Calculated properties

CrN2 [#194] by revTPSS → calculated widest gap near the Fermi level 0.666 eV, calculated gap between filled and empty levels 0.666 eV
HfMnPd6 [#123] by DFT (r2SCAN) → density of states within about 0.4 eV of the Fermi level 0.636 states/eV per atom, spin polarisation near the Fermi level 0.02 %, largest spin moment on one atom 4.340 μB
Ni3ZnO7 [#148] by hybrid DFT (HSE06) → formation energy -0.85 eV/atom
YAlSn2 [#123], neutral Y-on-Al antisite defect, 32 atoms/cell by AM05 → density of states within about 0.4 eV of the Fermi level 0.482 states/eV per atom
Sr3Au2 [#148], substitutional Ag impurity at the Au site, sublattice concentration 1/12 by PET-MAD-S 1.6 (machine-learned potential) → substitution energy 1.19 eV
Co2AuAgSn4 [#10], neutral Ag vacancy, 32 atoms/cell by DFT (PBEsol) → density of states within about 0.4 eV of the Fermi level 0.670 states/eV per atom
NiCl2 [#186], isolated sheet, 2-layer stack by TASK (remark: doubtful) → hole mass (harmonic mean over directions) 0.920 m_e
α-HgS, substitutional Bi impurity at the S site, sublattice concentration 1/12 by r2SCANh (remark: doubtful: the moment doesn't fit the electron count, so bands are partly filled on this k-mesh) → calculated widest gap near the Fermi level 0.642 eV, calculated gap between filled and empty levels 0.000 eV, net spin moment of the cell 0.500 μB, largest spin moment on one atom 0.177 μB; vs lab value: undoped HgS (P3121): band gap = 2.1 eV (red form)
Nb2Sn3S10 [#12] by rev-vdW-DF2 → mean electron effective mass 0.56 m_e
Ag2GaSnSe4 [I-4], neutral Ga-on-Sn antisite, 40-atom cell by hybrid DFT (HSE06) → density of states within about 0.4 eV of the Fermi level 0.246 states/eV per atom
ZrTiSe2Te2, neutral Te-on-Se antisite defect in a sheet, 36-atom cell, chemical potentials of the pure elements by hybrid DFT (HSE06) (remark: doubtful: it includes the strain energy of another functional's geometry) → formation energy 0.70 eV
Cd8SeS3Te4 [#6] by hybrid DFT (HSE06) → calculated band gap 0.88 eV
Zr4PtGa [#97], substitutional Hf impurity at the Zr site, sublattice concentration 1/16 by DFT (r2SCAN) → substitution energy 0.09 eV
Li2H4O2BrI [#25], neutral I-on-Br antisite defect, 40-atom cell, chemical potentials of the pure elements by DFT-LDA (remark: doubtful: it includes the strain energy of another functional's geometry) → formation energy 0.33 eV
CsK2CoO2 [#139] by PBEsol+U → largest spin moment on one atom 1.845 μB
Y3Sc4N7 [R-3m], Sr substituting for Y (site 1 of 2), 1 in 9 by SevenNet-0 (machine-learned potential) → substitution energy 2.82 eV